DFT results

compound  symmetry  system  functional  remark  result
Ti4CN  No. 119  -  GGA-PBEsol  -  formation energy -1.08 eV per atom
NbW2CN2  No. 5  neutral native N interstitial, relative to the pure elements, supercell of 24 atoms  revPBE  doubtful: it includes the strain energy of another functional's geometry  formation enthalpy 5.34 eV
tungsten digermanide (WGe2)  No. 139  substitutional Sn on the Ge site, 1 of 18 replaced  optB86b-vdW  doubtful: it includes the strain energy of another functional's geometry  substitutional energy 0.80 eV
Li6VBr2Cl6  Fm-3m  -  LDA  -  formation energy -1.80 eV per atom